According to r2SCAN-D4//ωB97X-D3(BJ), the gas-phase dissociative ionization e⁻ + BCl2(NEt2) → BCl(NEt2) + Cl⁺ + 2 e⁻ (remark: not checked against measurements) has a thermochemical threshold at 0 K of 18.05 eV.

At the ωB97M-V//ωB97X-D3(BJ) level, the gas-phase dissociative ionization e⁻ + LuMe → Lu⁺ + CH3 + 2 e⁻ (remark: not checked against measurements) shows a thermochemical threshold at 0 K of 8.47 eV.

At the PBE0-D3(BJ)//ωB97X-D3(BJ) level, the gas-phase electron-impact dissociative ionization SiFCl + e⁻ → Cl⁺ + SiF + 2e⁻ (remark: not checked against measurements) shows a thermochemical threshold at 0 K of 17.57 eV.

At the r2SCAN-D4//ωB97X-D3(BJ) level, dissociative electron ionisation of an isolated IrCl2Br2 molecule into IrCl2Br⁺, atomic bromine and 2 outgoing electrons (remark: not checked against measurements; a ground state's spin is unsure) shows a thermochemical threshold at 0 K of 11.09 eV.

According to ωB97M-V//ωB97X-D3(BJ), the gas-phase dissociative ionization e⁻ + GaMe2(CH2SiMe3) → GaMe(CH2SiMe3) + CH3⁺ + 2 e⁻ (remark: not checked against measurements) has a thermochemical threshold at 0 K of 12.99 eV.

At the CCSD(T)//ωB97X-D3(BJ) level, electron-induced dipolar dissociation (DD) of an isolated Pb(OH) molecule into Pb⁺ and [OH]⁻ (remark: not checked against measurements) shows a thermochemical threshold at 0 K of 8.07 eV.

According to B2GP-PLYP-D3(BJ)//ωB97X-D3(BJ), the gas-phase dissociative electron attachment e⁻ + B(CH2Ph)Cl2 → BCl2 + CH2Ph⁻ (remark: not checked against measurements) has a thermochemical threshold at 0 K of 3.08 eV.

According to CCSD(T)//ωB97X-D3(BJ), the gas-phase dissociative electron attachment e⁻ + SiMe2I2 → SiMe2I⁻ + I (remark: not checked against measurements) has a thermochemical threshold at 0 K of 1.37 eV.

According to PBE0-D3(BJ)//ωB97X-D3(BJ), the gas-phase dissociative electron attachment e⁻ + RhCp(CO)(N2) → RhCp(CO)⁻ + N2 (remark: not checked against measurements) has a thermochemical threshold at 0 K of -0.35 eV.

At the r2SCAN-D4//ωB97X-D3(BJ) level, the gas-phase dissociative electron attachment e⁻ + BH(OiPr) → BH + OiPr⁻ (remark: not checked against measurements) shows a thermochemical threshold at 0 K of 3.81 eV.

At the PBE0-D3(BJ)//ωB97X-D3(BJ) level, electron-impact ion-pair formation of Pb⁺ and S⁻ from gas-phase PbS (remark: not checked against measurements) shows a thermochemical threshold at 0 K of 8.76 eV.

According to ωB97M-V//ωB97X-D3(BJ), the TaH3 + H⁻ channel of DEA to gaseous TaH4 (remark: not checked against measurements) has a thermochemical threshold at 0 K of 2.29 eV.